Calculated properties

Q: What does BEEF-vdW + harmonic transition-state theory on rescaled rev-vdW-DF2 geometries and vibrations give for outward diffusion of O at the Ni/Si-terminated NiSi(111) surface (axes b < a < c, the most weakly bound atom of an adsorbed layer of 5.2 O atoms/nm² (4 per cell), with the others left on the surface, from its most stable site 2.15 to 4.3 Å deep to that up to 2.15 Å deep) (remark: not checked against measurements; the layer reconstructs the surface, and other reconstructions may be lower; a lower route may have been missed)?
A: The log₁₀ k (T = 200 °C, k in s⁻¹) is 3.2, the log₁₀ k (T = 300 °C, k in s⁻¹) is 4.9 and the log₁₀ k (T = 400 °C, k in s⁻¹) is 6.1.

Q: What does transition-state theory on r2SCAN+rVV10 give for the reaction Al-O + H2O → Al-OH + H-O of one molecule with one Al-O bond in a-Al2O3 (a single typical 1.78 Å bond between the attacked Al (bound to 5 O) and the leaving O (bound to 3 Al, angles to the bond 129° and 136°)) (remark: not checked against measurements; a learned potential made the glass; other bonds change too; may be several orders of magnitude too high; the search is unsure in glasses with a metal; includes the molecule's move from another atom, where it may react more easily; rough, as the saddle's unstable mode wasn't resolved; the attacked bond doesn't fully break; a higher saddle may lie on the way; no tunnelling or back reaction)?
A: The common logarithm of the rate constant in s⁻¹ at T = 25 °C, given a molecule neighboring the bond is -11.7.

Q: What does transition-state theory on ωB97M-V//PBE0-D3(BJ) with Lindemann falloff give for the gas-phase reaction Ti(CH3CH(CH3)O)4 → Ti(CH3CH(CH2)O)(CH3CH(CH3)O)2 + CH3CH(CH3)OH (remark: this method missed its lab check on main-group rates; the saddle lies below the separated products)?
A: The log10 of the first-order rate constant in s⁻¹ at 300 °C under 100 Pa of N2 is -6.5.

Q: What does r2SCAN+rVV10 + harmonic transition-state theory on rescaled rev-vdW-DF2 geometries and vibrations give for near-surface H out-diffusion in Ru(0001) (H_sub → H_ads without quantum tunneling, 1.7 atoms nm⁻², minimum-energy sites, subsurface site taken within the first 2.15 Å) (remark: almost no barrier, so only a formal rate)?
A: The log₁₀ k (T = 200 °C, k in s⁻¹) is 12.8, the log₁₀ k (T = 300 °C, k in s⁻¹) is 12.9 and the log₁₀ k (T = 400 °C, k in s⁻¹) is 12.9.

Q: What does transition-state theory on r2SCAN-D4//PBE0-D3(BJ) with Lindemann falloff give for the gas-phase reaction RhO2 → Rh + O2 (remark: the same calculation in ωB97M-V missed its lab check on main-group rates; the saddle lies below the separated products; spin-orbit coupling is treated only roughly; a ground state's spin is unsure)?
A: The log10 of the first-order rate constant in s⁻¹ at 300 °C under 100 Pa of N2 is -24.7.

Task: estimate the RPBE + harmonic transition-state theory on rescaled rev-vdW-DF2 geometries and vibrations result for near-surface N out-diffusion in Mo(110) (initial state: most stable site 2.15–4.3 Å deep, final state: most stable subsurface site down to 2.15 Å, moving atom: the most weakly adsorbed of 6 N per cell (10.7 nm⁻²), others remain adsorbed) (remark: not checked against measurements; a whole plane shifted sideways, so it may depend on the slab's size).
Answer: log₁₀ k (T = 200 °C, k in s⁻¹) 3.1, log₁₀ k (T = 300 °C, k in s⁻¹) 4.8 and log₁₀ k (T = 400 °C, k in s⁻¹) 6.1

Q: What does transition-state theory on CCSD(T)//PBE0-D3(BJ) with Lindemann falloff give for the gas-phase reaction Mo(N(CH3)2)4 → Mo(CH3NCH2)(N(CH3)2)2 + HN(CH3)2 (remark: the same calculation in ωB97M-V missed its lab check on main-group rates; the products need a change of spin)?
A: The log10 of the first-order rate constant in s⁻¹ at 300 °C under 100 Pa of N2 is -2.6.

Task: estimate the BEEF-vdW + harmonic transition-state theory on rescaled rev-vdW-DF2 geometries and vibrations result for B migration at Cu(111) (toward the bulk) (starting at the energetically preferred surface site and ending at the preferred site in the first 2.15 Å below the surface, 2.0 B atoms/nm²) (remark: not checked against measurements).
Answer: log₁₀ k (T = 200 °C, k in s⁻¹) 10.6, log₁₀ k (T = 300 °C, k in s⁻¹) 11.0 and log₁₀ k (T = 400 °C, k in s⁻¹) 11.3

Task: estimate the transition-state theory on PBE0-D3(BJ) with Lindemann falloff result for the gas-phase reaction Al(C2H5)2(acac) → Al(CH3C(O)CHC(CH2)O)(C2H5) + C2H6 (acac: acetylacetonate) (remark: the same calculation in ωB97M-V missed its lab check on main-group rates).
Answer: log10 of the first-order rate constant in s⁻¹ at 300 °C under 100 Pa of N2 -7.1

Q: What does transition-state theory on r2SCAN+rVV10 give for the reaction In-O + H2O → In-OH + H-O of one molecule with one In-O bond in a-In2O3 (single reaction site chosen for low ETS and low E_product, 2.07 Å bond, first shell of attacked In: 5 O, of leaving O: 3 In, θ at O = 90° and 143° relative to the bond) (remark: not checked against measurements; a learned potential made the glass; other bonds change too; the search is unsure in glasses with a metal; includes the molecule's move from another atom, where it may react more easily; rough, as the saddle's unstable mode wasn't resolved; the attacked bond doesn't fully break; a higher saddle may lie on the way; no tunnelling or back reaction)?
A: The common logarithm of the rate constant in s⁻¹ at T = 400 °C, given a molecule neighboring the bond is 12.1 and the common logarithm of the rate constant in s⁻¹ at T = 900 °C, given a molecule neighboring the bond is 12.5.

Q: What does transition-state theory on ωB97M-V//PBE0-D3(BJ) with Lindemann falloff give for the gas-phase reaction CH3CHCCCH2 → CH3CCCCH + H2 (remark: this method missed its lab check on main-group rates)?
A: The log10 of the first-order rate constant in s⁻¹ at 300 °C under 100 Pa of N2 is -18.6.

Task: estimate the BEEF-vdW + harmonic transition-state theory on rescaled rev-vdW-DF2 geometries and vibrations result for H migration at W(110) (toward the bulk) (H at 1.8 at./nm², from its strongest binding site on the surface to its strongest within 2.15 Å below it, uncorrected for tunneling).
Answer: log₁₀ k (T = 200 °C, k in s⁻¹) -6.8, log₁₀ k (T = 300 °C, k in s⁻¹) -3.4 and log₁₀ k (T = 400 °C, k in s⁻¹) -0.9

Task: estimate the rev-vdW-DF2 + harmonic transition-state theory result for outward diffusion of O at the Al-terminated γ-TiAl(110) surface (indices of the four-atom cell, 1.5 O atoms/nm², from its most stable site up to 2.15 Å deep to that on the surface) (remark: not checked against measurements).
Answer: log₁₀ k (T = 200 °C, k in s⁻¹) 1.5, log₁₀ k (T = 300 °C, k in s⁻¹) 3.5 and log₁₀ k (T = 400 °C, k in s⁻¹) 4.9

Q: What does BEEF-vdW + harmonic transition-state theory on rescaled rev-vdW-DF2 geometries and vibrations give for near-surface outward diffusion of atomic C in the Al-terminated RuAl(100) slab (initial state: most stable subsurface site down to 2.15 Å, final state: most stable surface site, 1.4 C atoms nm⁻²) (remark: not checked against measurements)?
A: The log₁₀ k (T = 200 °C, k in s⁻¹) is 3.8, the log₁₀ k (T = 300 °C, k in s⁻¹) is 5.4 and the log₁₀ k (T = 400 °C, k in s⁻¹) is 6.6.

Task: estimate the transition-state theory on PBE0-D3(BJ) with Lindemann falloff result for the gas-phase reaction Ta(CH3)3Cl2 → Ta(CH2)(CH3)Cl2 + CH4 (remark: the same calculation in ωB97M-V missed its lab check on main-group rates).
Answer: log10 of the first-order rate constant in s⁻¹ at 300 °C under 100 Pa of N2 -0.6

Q: What does rev-vdW-DF2 + harmonic transition-state theory give for inward diffusion of O at the Al-terminated Al3Ti(110) surface (the most weakly bound atom of an adsorbed layer of 10.0 O atoms/nm² (7 per cell), with the others left on the surface, from its most stable site up to 2.15 Å deep to that 2.15 to 5 Å deep) (remark: not checked against measurements; the layer reconstructs the surface, and other reconstructions may be lower; metastable, as a structure with another adatom moved lies lower; rough, as the saddle is mainly a motion of other atoms)?
A: The log₁₀ k (T = 200 °C, k in s⁻¹) is -2.0, the log₁₀ k (T = 300 °C, k in s⁻¹) is 0.6 and the log₁₀ k (T = 400 °C, k in s⁻¹) is 2.4.